{"formula": "isolated neutral Tc–W diatomic system", "case": "lowest electronic state found, head-on collision, by centre-of-mass energy", "xc": "scalar-relativistic MP2", "remark": "not checked against measurements; lacks spin-orbit coupling, which matters here", "minimum internuclear distance at a collision energy of 100 eV [Å]": 1.141}
{"formula": "isolated neutral O–Bi diatomic system", "case": "lowest electronic state found, head-on collision, by centre-of-mass energy", "xc": "scalar-relativistic CCSD(T)", "remark": "not checked against measurements", "minimum internuclear distance at a collision energy of 300 eV [Å]": 0.732, "minimum internuclear distance at a collision energy of 1000 eV [Å]": 0.511}
{"formula": "isolated neutral Na–Co diatomic system", "case": "lowest electronic state found, head-on collision, by centre-of-mass energy", "xc": "scalar-relativistic CCSD(T)", "remark": "not checked against measurements", "minimum internuclear distance at a collision energy of 1 eV [Å]": 1.827, "minimum internuclear distance at a collision energy of 3 eV [Å]": 1.622, "minimum internuclear distance at a collision energy of 10 eV [Å]": 1.349, "minimum internuclear distance at a collision energy of 30 eV [Å]": 1.101, "minimum internuclear distance at a collision energy of 100 eV [Å]": 0.850, "minimum internuclear distance at a collision energy of 300 eV [Å]": 0.618}
{"formula": "isolated neutral Ar–Sn diatomic system", "case": "lowest electronic state found, head-on collision, by centre-of-mass energy", "xc": "scalar-relativistic CCSD(T)", "remark": "not checked against measurements", "minimum internuclear distance at a collision energy of 1000 eV [Å]": 0.593, "minimum internuclear distance at a collision energy of 3000 eV [Å]": 0.3995}